First-principles data

amorphous InGaZnO4 (cooled at 3 K/ps), Ga atom (bonded to 5 O; 3.82 Å from the defect) at an O vacancy holding two H (charge +2; as one H on metal and a hydroxyl; the missing O was bonded to 1 In, 1 Ga and 2 Zn; nearest metals Ga at 1.9 Å, Zn at 2.1 Å, Zn at 2.5 Å, In at 2.6 Å and Ga at 3.5 Å) / r²SCAN (remark: such values missed their lab check; a learned potential made the glass; includes a lasting rearrangement of the glass; the sign means little, as η is near 1) / gallium-71 quadrupolar coupling C_Q: -12.4 MHz / EFG asymmetry parameter η: 0.90
reaction Mo((CH3)3CN)(N(CH3)2)* → Mo(N(CH3)2)* + (CH3)3CN* on Si-terminated hexagonal MoSi2(10-11) / optB88-vdW//rev-vdW-DF2 (remark: this method puts whole depositions too far uphill) / ΔE of reaction with adsorbates at infinite separation: -0.46 eV